Computed values

GeSi$_{2}$O$_{6}$ in No. 5 (strained +4.5% in shear between [010] and [100]) was studied in PET-OMat-S (machine-learned potential) (remark: without LO-TO splitting), where its highest Γ-point phonon frequency equals 1092 cm-1.

KS$_{4}$Cl in No. 216 (at a pressure of 4.5 GPa) was studied in PET-OMat-S (machine-learned potential), where its atomic volume equals 28.9 Å³/atom.

HfTa2C2Si in P3m1 (+1.5% shear strain between [0001] and [1-100]) was studied in LDA, where its theoretical E$_{gap}$ equals 0.00 eV.

NaLiW$_{2}$O$_{4}$ in No. 12 (uniaxially strained by +4.5% along [010]) was studied in PBEsol (remark: doubtful), where its strain energy per atom equals 20.61 meV per atom.